Calculated properties

Calculations on an ordered monolayer of the thiol C4H10S (R-SH → RS* + ½ H2, R = butyl) on unmodified aluminum (111) (2-molecule cell, 4.15 molecules/nm²) with BEEF-vdW on rev-vdW-DF2 geometries (remark: not checked against measurements; a thicker slab binds a little more weakly) yield an average reaction energy per adsorbate (uncoated surface and gas as reference, negative = favourable) of -1.25 eV.
Calculations on an ordered monolayer of the thiol C12H23F3S (R-SH → RS* + H*, R = 12,12,12-trifluorododecyl, H* on a surface anion) on clean AlN(10-10) surface (2-molecule cell, 4.32 molecules/nm²) with r2SCAN+rVV10 on rev-vdW-DF2 geometries (remark: not checked against measurements) yield an average reaction energy per adsorbate (uncoated surface and gas as reference, negative = favourable) of -4.12 eV.